DFT results

Calculations on rhenium iron rhodium germanide (ReFeRhGe) (F-43m) with mBEEF yield a net magnetic moment of 0.90 μB/atom.

With GGA-PBEsol, we obtain for BaMgZn2 (R3m) a density of states within about 0.2 eV of the Fermi level of 0.747 states/eV per atom, a mean Fermi velocity of 3.893 10⁵ m/s, a shear modulus (Hill average) of 16.09 GPa, a Young's modulus (Hill average) of 41.35 GPa, an elastic constant C11 of 73.15 GPa and an elastic constant C12 of 19.76 GPa.

With GGA-PBEsol, we obtain for intermetallic Mg₃LaSc₂ (P4/mmm) (remark: without LO-TO splitting) a highest zone-center phonon frequency of 263 cm-1.

Calculations on zinc-blende beryllium telluride with HLE17 yield a theoretical smallest direct gap of 4.418 eV. When it is measured, the smallest direct gap is 4.1 eV (298 K).